Q: What does r2SCAN+rVV10 give for orthorhombic AlLi5Cs6As2Te2Se2 (space group Pma2)?
A: The magnetic moment per atom is 0.00 μB/atom.

Task: estimate the HSE06 result for triclinic AuCu16Y7O32 (space group P1) (remark: the magnetic order is undecided).
Answer: magnetic moment per atom 0.07 μB/atom

Q: What does HSEsol give for cubic Cd26AgSe26At (space group F-43m)?
A: The magnetic moment per atom is 0.00 μB/atom.

Q: What does r2SCANh give for Ba14AcBi6In6PaO42 (space group R-3)?
A: The magnetic moment per atom is 0.00 μB/atom.

Task: estimate the r2SCAN+rVV10 result for orthorhombic MgLiTeBr (space group Pca21).
Answer: magnetic moment per atom 0.00 μB/atom

Q: What does r2SCAN+rVV10 give for tetragonal MgK2Br4 (space group I4/mmm)?
A: The magnetic moment per atom is 0.00 μB/atom.

Q: What does r2SCAN+rVV10 give for monoclinic SnCs4GeSi2 (space group C2/c)?
A: The magnetic moment per atom is 0.00 μB/atom.

Q: What does r2SCAN give for ThPt5 (space group F-43m)?
A: The magnetic moment per atom is 0.00 μB/atom.

Task: estimate the r2SCAN+U result for orthorhombic V3CdMg4F16 (space group Imm2) (remark: the magnetic order is undecided).
Answer: magnetic moment per atom 0.12 μB/atom

Task: estimate the r2SCAN+rVV10 result for tetragonal BiLaS (space group P4/nmm).
Answer: magnetic moment per atom 0.00 μB/atom

Task: estimate the r2SCAN result for orthorhombic InS (space group Pbca).
Answer: magnetic moment per atom 0.00 μB/atom

Task: estimate the HSE06 result for trigonal SiN (space group P-3m1).
Answer: magnetic moment per atom 0.00 μB/atom

Task: estimate the r2SCAN+rVV10 result for triclinic SbAs2I9 (space group P1).
Answer: magnetic moment per atom 0.00 μB/atom

Q: What does r2SCAN give for monoclinic La2SiTe2 (space group P21/m)?
A: The magnetic moment per atom is 0.00 μB/atom.

Task: estimate the r2SCAN result for hexagonal Ni15Ti4Hf (space group P63/mmc).
Answer: magnetic moment per atom 0.00 μB/atom

Task: estimate the r2SCAN+rVV10 result for orthorhombic Ag (space group Immm).
Answer: magnetic moment per atom 0.00 μB/atom

Q: What does r2SCAN give for orthorhombic SnY14Li2Si15 (space group Pmm2)?
A: The magnetic moment per atom is 0.00 μB/atom.

Q: What does r2SCAN+rVV10 give for orthorhombic AlBeAgTe3 (space group C2221)?
A: The magnetic moment per atom is 0.00 μB/atom.

Task: estimate the r2SCAN+rVV10 result for cubic HgK2Se (space group Fm-3m).
Answer: magnetic moment per atom 0.00 μB/atom

Q: What does r2SCAN+U give for BaPbSnF6 (space group P4/nmm)?
A: The magnetic moment per atom is 0.00 μB/atom.

Q: What does r2SCAN+rVV10 give for La3NBr3 (space group I4132)?
A: The magnetic moment per atom is 0.00 μB/atom.

Q: What does r2SCAN give for half-Heusler SnNiTh?
A: The magnetic moment per atom is 0.00 μB/atom.

Task: estimate the optB86b-vdW result for HfTe2 (space group P63mc).
Answer: magnetic moment per atom 0.00 μB/atom

Task: estimate the r2SCAN result for Ra2InPaO6 (space group P4/mmm).
Answer: magnetic moment per atom 0.00 μB/atom